First-principles data

| Compound | Symmetry | System | Method | Atomic volume [Å³ per atom] |
|---|---|---|---|---|
| Hf3SSe2Te3 | P3m1 | -3% biaxial strain in the (0001) plane | HSE06+D3(BJ) | 24.2 |
| Ta2Zr5 | I4/mmm | - | DFT-r2SCAN | 21.8 |